Calculated properties

nickel gold tin antimonide Ni₂AuSn₂Sb₂ [No. 166] / r2SCAN / DOS at the Fermi level (SOC included): 0.45 per eV per atom
MnSb3 [Pnma] / r2SCAN / DOS at the Fermi level (SOC included): 0.36 per eV per atom
Pd-Pt-In compound Pd₃PtIn [No. 2] / r2SCAN / DOS at the Fermi level (SOC included): 0.50 per eV per atom
In-Sn-Bi compound In₅Sn₂Bi₄ [No. 10] / r2SCAN+rVV10 / DOS at the Fermi level (SOC included): 0.40 per eV per atom
La-Rh-Pt-In compound La₂Rh₃PtIn₂ [No. 156] / r2SCAN / DOS at the Fermi level (SOC included): 0.55 per eV per atom
hafnium zirconium germanide HfZrGe [No. 139] / r2SCAN / DOS at the Fermi level (SOC included): 0.62 per eV per atom
Pu-In-Bi compound PuIn₂Bi [No. 123] / r2SCAN+rVV10 / DOS at the Fermi level (SOC included): 0.68 per eV per atom
Sc3Ir [Cmcm] / r2SCAN / DOS at the Fermi level (SOC included): 0.95 per eV per atom / E_coh with spin-orbit coupling: 5.23 eV per atom
Sr-Pt-Ag compound Sr₄PtAg [No. 123] / r2SCAN / DOS at the Fermi level (SOC included): 0.60 per eV per atom
Ag-Au-Ga compound Ag₂Au₇Ga₂ [No. 71] / r2SCAN / DOS at the Fermi level (SOC included): 0.26 per eV per atom
Rh-Au-Al compound Rh₂AuAl₈ [No. 12] / r2SCAN / DOS at the Fermi level (SOC included): 0.18 per eV per atom
Mg-Au-Sn compound Mg₄Au₅Sn [No. 123] / r2SCAN / DOS at the Fermi level (SOC included): 0.27 per eV per atom
Sc6SbAs3S2 [C2/m] / r2SCAN / DOS at the Fermi level (SOC included): 0.31 per eV per atom
Hf-Pd-Au compound Hf₂Pd₃Au₃ [No. 155] / r2SCAN / DOS at the Fermi level (SOC included): 0.41 per eV per atom
Pd-Cu-Au compound Pd₁₂CuAu₆ [No. 148] / r2SCAN / DOS at the Fermi level (SOC included): 0.91 per eV per atom
Ba-Mg-Au-Al compound Ba₂MgAu₄Al₃ [No. 115] / r2SCAN / DOS at the Fermi level (SOC included): 0.67 per eV per atom
Hf-Co compound Hf₅Co₃ [No. 193] / r2SCAN / DOS at the Fermi level (SOC included): 0.77 per eV per atom / E_coh with spin-orbit coupling: 5.69 eV per atom
MgTiIr2 [P4/mmm] / r2SCAN / DOS at the Fermi level (SOC included): 0.15 per eV per atom / E_coh with spin-orbit coupling: 5.62 eV per atom
iridium vanadium silicide Ir₂VSi [No. 123] / r2SCAN / DOS at the Fermi level (SOC included): 0.38 per eV per atom / E_coh with spin-orbit coupling: 6.13 eV per atom
Ni₆Ca₃Sb₄As₂ [No. 71] / r2SCAN / DOS at the Fermi level (SOC included): 0.48 per eV per atom
V-Pd-Pt compound V₂PdPt₃ [No. 65] / r2SCAN / DOS at the Fermi level (SOC included): 0.92 per eV per atom
Ag-Au-Zn compound AgAuZn₄ [No. 12] / r2SCAN / DOS at the Fermi level (SOC included): 0.21 per eV per atom
Ti-Au-Zn compound TiAu₂Zn₂ [No. 63] / r2SCAN / DOS at the Fermi level (SOC included): 0.44 per eV per atom
Cu-Sn compound Cu₃Sn₄ [No. 12] / r2SCAN / DOS at the Fermi level (SOC included): 0.33 per eV per atom